DFT results

r2SCAN+U gives RbMn(NO2)3 in R3 a m* of holes parallel to the (001) plane of 7.3 m0 and a hole effective mass along [001] of 4.9 m0.
r2SCAN predicts that CaTi2Ir2 in I4/mmm has an E_form of -0.79 eV/atom.
r2SCAN predicts that AuSn2 in I4/mcm has an interband imaginary permittivity ε″ at 0.5 eV of 85, an interband imaginary permittivity ε″ at 0.75 eV of 80, an interband imaginary permittivity ε″ at 1 eV of 67, an interband imaginary permittivity ε″ at 1.25 eV of 53, an interband imaginary permittivity ε″ at 1.5 eV of 49 and an interband imaginary permittivity ε″ at 2 eV of 30.
r2SCAN gives CaCoGa2 in R-3m a volume-normalized absorption cross section of a small nanosphere in water (400–700 nm) of 28 μm²/μm³ and a volume-normalized absorption cross section of a small nanosphere in water (700–1350 nm) of 4.5 μm²/μm³.